Calculated properties

| compound | symmetry | system | theory | cell length a [Å] | length of lattice vector c [Å] | ρ_calc [g/cm³] | ⟨d_NN⟩ [Å] | shortest center-to-vertex distance in the Li coordination polyhedron [Å] | maximum first-shell Li–neighbour separation r_max [Å] | lab value |
|---|---|---|---|---|---|---|---|---|---|---|
| LiOH | P4/nmm | -1% biaxial strain in the (001) plane | r2SCAN+D3(BJ) | 3.441 | 4.111 | 1.634 | 1.283 | 1.924 | 1.924 | unstrained LiOH (P4/nmm): density = 1.46 g/cm³; unstrained LiOH (PbO type, P4/nmm): a = 3.56 Å |